product complex of the gas-phase ligand exchange Cu(iPr-amd) + SiH2I2 → CuI + SiH2IN(C(CH3)(NCH(CH3)2))(CH(CH3)2), singlet; iPr-amd: N,N'-diisopropylacetamidinate by ωB97X-D3(BJ) → scissile Cu–N bond distance 2.97 Å, Mayer bond index of the Cu-N bond that the reaction cleaves 0.00, scissile Si–I bond distance 4.24 Å, Mayer bond index of the Si-I bond that the reaction cleaves 0.02, copper–iodine distance for the bond that the reaction forms 2.42 Å, bond order (Mayer) of the Cu–I bond formed on going from reactants to products 0.89
gas-phase protolysis Cu(iPr-amd) + (CH3)2NNH2 → Cu(CH3N(CH3)NH) + HiPr-amd, HiPr-amd: N,N'-diisopropylacetamidine, iPr-amd: N,N'-diisopropylacetamidinate by ωB97X-D3(BJ) → Cu-N distance (new bond, first product) 1.88 Å, MBO(Cu–N) for the new bond in the first product 1.05, first product's Hirshfeld charge on copper 0.27 e, distance between the newly bonded H and N atoms in the second product 1.01 Å, H-N Mayer BO (bond formed, product 2) 0.98
product complex of the gas-phase ligand exchange Cu(iPr-amd) + SiH2Cl2 → CuH + SiHCl2N(C(CH3)(NCH(CH3)2))(CH(CH3)2), singlet; iPr-amd: N,N'-diisopropylacetamidinate by ωB97X-D3(BJ) → scissile Cu–N bond distance 1.97 Å, Mayer bond index of the Cu-N bond that the reaction cleaves 0.40, scissile Si–H bond distance 3.79 Å, Mayer bond index of the Si-H bond that the reaction cleaves 0.00, copper–hydrogen distance for the bond that the reaction forms 1.51 Å, bond order (Mayer) of the Cu–H bond formed on going from reactants to products 0.98